alpha-quartz silicon(IV) oxide (P3_221), (B_Si + B_Si) complex, charge -1, spin 1/2, about C1 symmetry, nucleus: O with 2 B at 1.59 to 1.61 Å, with the most spin
functional: r²SCAN on HSE06 geometries
remark: in a test radical the isotropic part was over 25% off the all-electron value
isotropic hyperfine interaction with the oxygen-17 nucleus: -113 MHz
oxygen-17 anisotropic hyperfine constant b, defined by A∥ = a + 2b: -129 MHz

indium gallium zinc oxide (InGaZnO4) (P2/m), (V_Ga + Sn_Ga) complex, Ga and Zn ordered in rows, charge -1, spin 1/2, about C1 symmetry, nucleus: O with 3 In at 2.09 to 2.11 Å, 3.17 Å from the atom with the most spin
functional: HSE06
remark: this charge is never the stable one
isotropic hyperfine interaction with the oxygen-17 nucleus: -5.39 MHz
oxygen-17 anisotropic hyperfine constant b, defined by A∥ = a + 2b: -4.52 MHz
¹⁷O quadrupole coupling constant: 3.21 MHz
asymmetry of the EFG tensor: 0.09
site spin magnetisation (Voronoi-cell integration): 0.025 electrons
net s-electron spin within the atom's projector augmented-wave sphere: 0.001 electrons